Calculated properties

crystal & symmetry & case & functional & remark & result & experiment \\
\hline
AuNiSi₂Zr & I4̄m2 & - & PBEsol & - & density of states within about 0.2 eV of the Fermi level 0.358 states/eV per atom; shear modulus (Hill average) 64.91 GPa; Young's modulus (Hill average) 172.9 GPa; elastic constant C11 229.1 GPa; elastic constant C12 123.6 GPa; elastic constant C13 143.6 GPa & - \\
Ti3VO8 & Immm & +1.5% biaxial strain in the (100) plane & PBEsol & - & density of states within about 0.4 eV of the Fermi level 0.317 states/eV per atom; spin polarisation near the Fermi level 76.80 %; largest spin moment on one atom 0.823 μB; energy relative to the unstrained cell 4.885 meV/atom; mean in-plane stress, positive in tension 5.324 GPa & - \\
Ga₄Nb₃O₁₆Ta & C2 & ε_[001] = -3.6%, uniaxial & r2SCAN & doubtful & hole mass (harmonic mean over directions) 1.623 m_e & - \\
C₂₀H₈S₂ & P2₁/c & at 2 GPa & r2SCAN+rVV10 & - & calculated band gap 2.0 eV & - \\
Pb₂STe₃Zn₂ & C2/m & - & r2SCAN & - & volume 31 Å³ per atom & - \\
Cu₂V & Cmcm & - & MACE-MPA-0 (machine-learned potential) & - & volume 13 Å³ per atom & - \\
Ti & Fm3̄m & - & GFN1-xTB (tight binding) & - & longitudinal speed of sound in a polycrystal 7.366 km/s; transverse speed of sound in a polycrystal 3.769 km/s; elastic Debye temperature 476.7 K & Ti (P63/mmc): longitudinal speed of sound = 5.99 km/s (298 K), transverse speed of sound = 3.12 km/s; Ti (α, P63/mmc): Debye temperature = 420 K (calorimetric) \\
AgMoNiRh & P4mm & - & PBEsol & - & density 10.95 g/cm³; mean distance to the nearest neighbour 2.592 Å; lattice constant a 2.646 Å; lattice constant c 7.916 Å; mean distance from the Mo site to its 12 nearest neighbours 2.720 Å & - \\